Simulation summary

DFT (PBEsol) run on Ta5MoC5 (P1) finished: ΔEf = -0.61 eV atom⁻¹
SCAN+rVV10 run on orthorhombic CuMgO4Pd (Imma), Zn_Cu, 1 in 4 finished: total magnetization of the cell = 3 Bohr magnetons, maximum local spin moment = 0.683 Bohr magnetons
hybrid DFT (HSE06) run on rhombohedral Al4C5Zr2 (R-3m), Au_Zr, 1 in 8 finished: density of states N(E) averaged over approximately EF ± 0.4 eV = 0.151 states/eV per atom
r2SCAN+D4 run on orthorhombic AsGa6N3P2 (C222) finished: theoretical largest spacing between adjacent energy levels near the Fermi level = 1.139 eV, theoretical gap between the highest occupied and lowest unoccupied levels = 1.139 eV